Simulation summary

Compound & System & Functional & Remark & Increase in resistance-area product over the clean boundary [fΩ m²] & ASR (area-specific resistance) [fΩ m²] & ⟨R⟩, average electron reflection probability [%] & G/A (Landauer) [×10¹⁵ S/m²] \\
\hline
Mg at the Σ17 (410)[001] symmetric tilt grain boundary in fcc Cu & substituting for Cu, 1.26 solute atoms per nm² & PBEsol + Landauer transport & the same calculation in r2SCAN missed its lab check on pure metals' clean boundaries; may not be converged & 0.002 & 0.130 & 12.9 & 0.9915 \\
W at the Σ9 (114)[1-10] symmetric tilt grain boundary in bcc Mo & sitting substitutionally on Mo positions, solute excess counted as 4.75 solute atoms per nm² & r²SCAN + Landauer transport & this method missed its lab check on pure metals' clean boundaries; the solute hardly binds there; the solute's site lies off the boundary plane; may not be converged & 0.027 & 0.918 & 53.0 & 0.5777 \\
Al solute at the (10-11)[1-210] STGB in hcp Ru & sitting substitutionally on Ru positions, solute excess counted as 1.52 solute atoms per nm² & PBEsol + Landauer transport & the same calculation in r2SCAN missed its lab check on pure metals' clean boundaries; may not be converged & 0.184 & 0.468 & 43.1 & 0.9206 \\
Mn-decorated Σ3(111)/[1-10] coherent twin GB in fcc-Rh & sitting substitutionally on Rh positions, solute excess counted as 3.2 solute atoms per nm² & r²SCAN + Landauer transport & this method missed its lab check on pure metals' clean boundaries; what a magnetic solute adds depends strongly on the functional; may not be converged & 0.156 & 0.229 & 33.7 & 1.468 \\
copper on the Al sublattice at the Σ3 (112)[1-10] symmetric tilt grain boundary in RuAl with the CsCl structure & 2.29 at/nm² of solute & r²SCAN + Landauer transport & this method missed its lab check on pure metals' clean boundaries; a lower, rearranged form isn't counted; may not be converged & 0.151 & 0.806 & 52.4 & 0.6504 \\